Computed values

When a freestanding HfO2 membrane with (110) faces and 8 cation layers, derived from the tetragonal P42/nmc polymorph (indexing cell: 3.6 × 3.6 × 5.2 Å, adsorbates: none) is calculated with r2SCAN+rVV10 (remark: not checked against measurements; it may have no barrier to the lower form; only metastable), the mean cation–anion bond length in cation layer 7 (numbered from the higher-vacuum-level side) is 2.116 Å and the mean cation–anion bond length in cation layer 8 (numbered from the higher-vacuum-level side) is 2.055 Å.